Compound & System & Method & Remark & Energy of reaction with all species adsorbed separately [eV] \\
\hline
reaction PtO(MeCp)* → PtO* + (MeCp)* on Pt(111) & - & RPBE//rev-vdW-DF2 & this method puts whole depositions too far uphill; an adsorbate's ring lies on the surface, and has nearly left its metal & -0.56 \\
surface step HCOOH* → HCO* + OH* on Rh (111) precovered by 1.3 (Cp) per nm² & supercell area of 1.57 nm² & optB88-vdW//rev-vdW-DF2 & not checked against measurements & -0.16 \\